Computed values

[DFT (r2SCAN)] BaMg2SbBi (P3m1), Te_Sb, sublattice concentration 1/9: a-axis length = 4.841 Å, c-axis length = 8.231 Å, average bond length at the dopant site (4 nearest neighbors) = 3.019 Å, relative change in volume per atom = -0.038 %
[DFT (r2SCAN)] PdSrPO5 (C2/c), Ir_Pd, sublattice concentration 1/4: a-axis length = 6.393 Å, cell parameter along the b axis = 10.69 Å, c-axis length = 6.871 Å, average bond length at the dopant site (4 nearest neighbors) = 1.882 Å, relative change in volume per atom = 3.066 %
[DFT (r2SCAN)] InPd3Hf2 (P-3m1): a-axis length = 4.646 Å, c-axis length = 11.49 Å
[DFT (PBEsol)] ZnCu5Au4, (100)-oriented film, ~13 Å thick, indexed on the ordered crystal's axes: a-axis length = 3.869 Å, cell parameter along the b axis = 5.358 Å, mean nearest-neighbour (NN) spacing = 2.582 Å, thickness between the outermost atoms = 11.90 Å
[DFT (PBEsol)] Pd5FeSb (P4/mmm), Co_Fe, sublattice concentration 1/4: a-axis length = 3.907 Å, c-axis length = 7.328 Å, average bond length at the dopant site (12 nearest neighbors) = 2.718 Å, relative change in volume per atom = -0.230 %
[DFT (r2SCAN)] CuTi5Sb2 (I4/mcm), Hf_Ti (6-fold site), 10% Hf substitution: a-axis length = 10.44 Å, c-axis length = 5.195 Å, average bond length at the dopant site (6 nearest neighbors) = 2.744 Å, relative change in volume per atom = 2.204 %
[DFT (r2SCAN)] TaTi7C4 (R3m): a-axis length = 6.114 Å, c-axis length = 14.93 Å
[DFT (r2SCAN)] MoZr3HfC5 (R3m): a-axis length = 3.267 Å, c-axis length = 39.98 Å
[DFT (r2SCAN)] Ga3Ba2Si (Fmmm), Al_Si, sublattice concentration 1/4: a-axis length = 8.723 Å, cell parameter along the b axis = 10.27 Å, c-axis length = 15.14 Å, average bond length at the dopant site (3 nearest neighbors) = 2.533 Å, relative change in volume per atom = 1.431 %
[DFT (r2SCAN)] Zn2RuZr3 (P-3m1), Ni_Zn, sublattice concentration 1/12: a-axis length = 4.646 Å, c-axis length = 5.756 Å, average bond length at the dopant site (14 nearest neighbors) = 3.039 Å, relative change in volume per atom = -0.542 %
[DFT (r2SCAN)] GaIr3Y2 (R-3m): a-axis length = 5.548 Å, c-axis length = 12.05 Å
[DFT (r2SCAN)] SnAg6Sb (P4/mmm): a-axis length = 4.240 Å, c-axis length = 8.507 Å
[DFT (r2SCAN)] TaNaN2 (I-42d), Si_N, sublattice concentration 1/16: a-axis length = 5.412 Å, c-axis length = 8.920 Å, average bond length at the dopant site (2 nearest neighbors) = 2.487 Å, relative change in volume per atom = 4.624 %
[DFT (r2SCAN)] Nb2C (P-3m1), Al substituting for Nb, 1 in 18: a-axis length = 3.127 Å, c-axis length = 4.965 Å, average bond length at the dopant site (3 nearest neighbors) = 2.250 Å, relative change in volume per atom = -0.706 %
[DFT (r2SCAN)] chalcopyrite cadmium silicon phosphide, Sb_Cd, sublattice concentration 1/8: a-axis length = 5.796 Å, c-axis length = 10.24 Å, average bond length at the dopant site (4 nearest neighbors) = 2.686 Å, relative change in volume per atom = 1.234 %
[DFT (r2SCAN)] CoPdO2 delafossite, Nb_Pd, sublattice concentration 1/7: a-axis length = 2.826 Å, c-axis length = 17.97 Å, average bond length at the dopant site (2 nearest neighbors) = 1.973 Å, relative change in volume per atom = 1.239 %
[DFT (r2SCAN)] Sc4O5 (I4/m): a-axis length = 6.947 Å, c-axis length = 4.335 Å, mass per unit volume = 4.125 g/cc, mean nearest-neighbour (NN) spacing = 2.149 Å, minimum atomic pair distance r_min = 2.149 Å
[DFT (r2SCAN)] Chevrel-phase Mo3S4, Cr_Mo, sublattice concentration 1/12: a-axis length = 9.202 Å, c-axis length = 10.90 Å, average bond length at the dopant site (10 nearest neighbors) = 2.582 Å, relative change in volume per atom = -1.354 %
[DFT (r2SCAN)] InGa6P7 (Imm2): a-axis length = 3.896 Å, cell parameter along the b axis = 27.31 Å, c-axis length = 5.519 Å
[DFT (PBEsol)] Sr2CuNi3Sb4 (C222), Co substituting for Ni (5-fold site), 1 in 9: a-axis length = 6.322 Å, cell parameter along the b axis = 6.325 Å, c-axis length = 10.18 Å, average bond length at the dopant site (5 nearest neighbors) = 2.508 Å, relative change in volume per atom = -0.244 %
[DFT (r2SCAN)] HfTi2GeO8 (Pmm2): a-axis length = 3.792 Å, cell parameter along the b axis = 3.799 Å, c-axis length = 9.866 Å
[hybrid DFT (HSE06)] SnAl2ZnO6 (R3), Ge_Sn, sublattice concentration 1/4: a-axis length = 4.983 Å, c-axis length = 13.35 Å, average bond length at the dopant site (6 nearest neighbors) = 1.920 Å, relative change in volume per atom = -1.508 %
[DFT (r2SCAN)] ordered Sn0.3Ge0.1Si0.6 (R3m), In_Sn (site 2 of 3), sublattice concentration 1/12: a-axis length = 4.090 Å, c-axis length = 50.70 Å, average bond length at the dopant site (4 nearest neighbors) = 2.556 Å, relative change in volume per atom = -0.166 %
[DFT (r2SCAN)] NbCs3Po4 (I-43m): a-axis length = 9.385 Å, mass per unit volume = 5.334 g/cc, mean nearest-neighbour (NN) spacing = 3.133 Å, average distance between Nb and its 4 nearest neighbours = 2.714 Å